DFT results

Crystal, Symmetry, Case, Method, Calculated band gap [eV]
Ge0.722Si2.278N4, P63/m, random solid solution, DFT-HSE06, 5.44